DFT results

orthorhombic (Pca2_1) Hf0.5Zr0.5O2(001) ferroelectric capacitor with W(110) electrodes at zero bias, 8 cation layers thick, ordered alloy, bcc W strained to match the film, abrupt single-domain model, polarization referenced to cubic fluorite, top interface with all outermost cations replaced by Sc and 1/2 O removed per outermost cation, polarization pointing toward that interface by LDA on r²SCAN+rVV10 geometries (remark: not checked against measurements; the film became distorted at an interface) → change in electron barrier height at the top interface relative to the stoichiometric interface -1.10 eV